Calculated properties

r2SCAN run on Al5Ag5LaBa (space group Pmmm, no. 47) finished: reflectance at 450 nm = 54 %, reflectance at 550 nm = 58 %, reflectance at 633 nm = 60 %, reflectance at 650 nm = 60 %
r2SCAN run on TaZn2 (space group P63/mmc) finished: reflectance at 450 nm = 48 %, reflectance at 550 nm = 51 %, reflectance at 633 nm = 59 %, reflectance at 650 nm = 60 %
r2SCAN run on RuLa2 (space group Pnma, no. 62) finished: reflectance at 450 nm = 55 %, reflectance at 550 nm = 51 %, reflectance at 633 nm = 49 %, reflectance at 650 nm = 49 %
r2SCAN run on In2Au3Si (space group Cmcm, no. 63) finished: reflectance at 450 nm = 74 %, reflectance at 550 nm = 75 %, reflectance at 633 nm = 74 %, reflectance at 650 nm = 74 %